Calculations on the (V_O–Mg_Hf) defect complex in m-HfO2 (O site with 3 Hf ligands, mean bond length 2.08 Å, net spin moment 0 μB when the charge is +2 and 1 μB when it is +1) with DFT (r2SCAN) (remark: one charge is never the lowest (negative U); this method missed its lab check) yield a (2+/+) double donor level above the valence band of 0.18 eV and a (2+/+) double donor level below the conduction band of 4.41 eV. With DFT (r2SCAN), we obtain for diffusion of the Si vacancy along the coincidence interface of Si-terminated CoSi2(111) with Ta-terminated WC-type TaN(0001) (matched at 7:12 surface cells, rotated by 10.9°, TaN strained by -2.2% and -2.2%) (remark: this method missed its lab check; an idealized interface; may depend on the cell's width) a segregation energy relative to the same defect in bulk CoSi2 (negative = favourable) of -1.57 eV.